Calculated properties

PBE0-D3(BJ)//ωB97X-D3(BJ) predicts that the gas-phase abstraction Pt(CH3)2(cod) + Br → Pt(cyclo[CH2CH2CHCHCH2CHCHCH])(CH3)2 + HBr (cod: 1,5-cyclooctadiene) (remark: the same calculation in ωB97M-V missed its lab check on activation energies; the saddle lies below the separated products) has a 298 K activation enthalpy for the doublet channel measured from the separated-reactant asymptote of -25.1 kJ/mol. CCSD(T)//ωB97X-D3(BJ) predicts that the bimolecular gas-phase O-transfer step from IrCl3 + N2O to IrOCl3 + N2 (remark: the same calculation in ωB97M-V missed its lab check on activation energies; strong spin-orbit coupling is left out; a far lower saddle may exist; its basis overbinds saddles with such heavy atoms, so the barrier is probably too low) has an enthalpy of activation at 298 K (singlet pathway, from separated reactants) of 61.4 kJ/mol. CCSD(T)//ωB97X-D3(BJ) gives the homogeneous gas-phase protolytic reaction between Nb(OH)2Cl3 and H2O producing Nb(OH)3Cl2 and HCl (remark: the same calculation in ωB97M-V missed its lab check on activation energies; its basis overbinds saddles with such heavy atoms, so the barrier is probably too low) an enthalpy of activation at 298 K (singlet pathway, from separated reactants) of 7.7 kJ/mol. ωB97M-V//ωB97X-D3(BJ) gives the gas-phase abstraction pathway from Ga(CH3)3 + NH2 to Ga(CH2)(CH3)2 + NH3 (remark: this method missed its lab check on activation energies) a 298 K activation enthalpy for the doublet channel measured from the separated-reactant asymptote of 14.6 kJ/mol. ωB97M-V//ωB97X-D3(BJ) gives the gas-phase ligand exchange Ti(N(CH3)2)2Cl2 + Si2H6 → TiH(N(CH3)2)Cl2 + CH3N(CH3)SiH2SiH3 (remark: not checked against measurements; the saddle lies below the separated products) an enthalpy of activation at 298 K (singlet pathway, from separated reactants) of 49.1 kJ/mol. CCSD(T)//ωB97X-D3(BJ) predicts that the gas-phase ligand exchange SnH(CH3)3 + SiH4 → SnH2(CH3)2 + SiH3CH3 (remark: not checked against measurements; its basis overbinds saddles with such heavy atoms, so the barrier is probably too low) has an enthalpy of activation at 298 K (singlet pathway, from separated reactants) of 259.5 kJ/mol. PBE0-D3(BJ)//ωB97X-D3(BJ) gives the gas-phase ligand exchange Ti(CH3)2Cp2 + BH3 → TiH(CH3)Cp2 + BH2CH3 (remark: not checked against measurements) an enthalpy of activation at 298 K (singlet pathway, from separated reactants) of -14.2 kJ/mol. ωB97M-V//ωB97X-D3(BJ) predicts that the gas-phase protolysis Sn(CH3)3I + HI → Sn(CH3)2I2 + CH4 (remark: this method missed its lab check on activation energies) has an enthalpy of activation at 298 K (singlet pathway, from separated reactants) of 85.9 kJ/mol.